Simulation summary

## monoclinic NaLi3Sr2S4 [Cm], on the lattice of NaLi3Sr2Se4
PBEsol results
remark: without LO-TO splitting
highest phonon wavenumber at q = 0 (without LO–TO splitting): 335 cm-1